Calculated properties

unsupported 5-cation-layer (111) slab cleaved from ferroelectric o-ZrO₂ (Pca21), P along [001], double-sided H₂O adsorption (4 per face) with 1 H⁺ removed at P+ and re-adsorbed at P−, all per 46 Å² cell by r2SCAN+rVV10 (remark: not checked against measurements) → layer-averaged cation Bader charge (cation layer 1, numbered from the positive face of the polarisation) 2.68 e, layer-averaged cation Bader charge (cation layer 2, numbered from the positive face of the polarisation) 2.68 e, layer-averaged cation Bader charge (cation layer 3, numbered from the positive face of the polarisation) 2.68 e, layer-averaged cation Bader charge (cation layer 4, numbered from the positive face of the polarisation) 2.68 e, layer-averaged cation Bader charge (cation layer 5, numbered from the positive face of the polarisation) 2.68 e
a free-standing (111) film of 5 cation layers cut from polar orthorhombic (Pca21) Hf0.5Zr0.5O2, polar axis c, Hf and Zr in alternate planes, with 1 H2O taken up on each face and 1 × (H⁺ taken off on the positive face and H⁺ added on the negative face) per 45 Å² cell by r2SCAN+rVV10 (remark: not checked against measurements) → layer-averaged cation Bader charge (cation layer 1, numbered from the positive face of the polarisation) 2.65 e, layer-averaged cation Bader charge (cation layer 2, numbered from the positive face of the polarisation) 2.67 e, layer-averaged cation Bader charge (cation layer 3, numbered from the positive face of the polarisation) 2.68 e, layer-averaged cation Bader charge (cation layer 4, numbered from the positive face of the polarisation) 2.68 e, layer-averaged cation Bader charge (cation layer 5, numbered from the positive face of the polarisation) 2.67 e
free-standing rhombohedral (R3) HfO₂(111) slab with 3 cation layers, indexed using lattice constants 5.1 × 5.1 × 5.1 Å, uncoated, each face named for its polarity prior to relaxation by r2SCAN+rVV10 (remark: not checked against measurements; the film left that phase as it relaxed, and what it became depends on the search) → layer-averaged cation Bader charge (cation layer 1, numbered from the positive face of the polarisation) 2.67 e, layer-averaged cation Bader charge (cation layer 2, numbered from the positive face of the polarisation) 2.69 e, layer-averaged cation Bader charge (cation layer 3, numbered from the positive face of the polarisation) 2.67 e
free-standing (001)-cut slab of Pbca TiO₂ (brookite) containing 6 layers of metal atoms, 1 oxygen per 50 Å² of each face exchanged for 2 fluorine apiece, indices for lattice parameters 9.2, 5.4 and 5.1 Å by r2SCAN+rVV10 (remark: not checked against measurements) → mean Bader charge of the cations in cation layer 1, counted inward from the surface and averaged over the two faces 2.31 e, mean Bader charge of the cations in cation layer 2, counted inward from the surface and averaged over the two faces 2.34 e, mean Bader charge of the cations in cation layer 3, counted inward from the surface and averaged over the two faces 2.35 e